First-principles data

Calculations on AmNa8Si6O18 (R-3m) with r2SCAN yield a valence-band effective DOS at 300 K of 8.1e+20 cm⁻³, an energy separation to the next valence band of the same spin of 0.26 eV and an energy distance to the opposite-spin VBM of 0.98 eV.
Calculations on MnNa2GeF6 (R3) with r2SCAN+U yield a valence-band effective DOS at 300 K of 9e+19 cm⁻³, an energy separation to the next valence band of the same spin of 0.69 eV and an energy distance to the opposite-spin VBM of 0.92 eV.
Calculations on Ti3SIBr6 (P3m1) with r2SCAN+U+rVV10 yield a valence-band effective DOS at 300 K of 2.8e+20 cm⁻³, an energy separation to the next valence band of the same spin of 0.05 eV and an energy distance to the opposite-spin VBM of 1.02 eV.
Calculations on MnFe3(PO4)4 (Pmn21) with r2SCAN+U yield a valence-band effective DOS at 300 K of 1.5e+20 cm⁻³, an energy separation to the next valence band of the same spin of 0.00 eV and an energy distance to the opposite-spin VBM of 0.16 eV.